Computed values

| Crystal | Case | Functional | Remark | Smallest-magnitude eigenvalue of the iron-57 hyperfine A-tensor [MHz] | Intermediate-magnitude eigenvalue of the iron-57 hyperfine A-tensor [MHz] | Principal ⁵⁷Fe hyperfine coupling constant of largest magnitude [MHz] | ⁵⁷Fe Fermi contact hyperfine term due to core spin polarization [MHz] |
|---|---|---|---|---|---|---|---|
| w-AlN | Al-site Fe (Fe_Al), charge 0, spin 5/2, about C3v symmetry, nucleus: Fe with 4 N at 1.95 to 1.97 Å, part of the defect and with the most spin | DFT-HSE06 | transition-metal guests' couplings missed their lab check; the orbital term is left out, and may be large | -15.2 | -15.3 | -15.3 | -27.2 |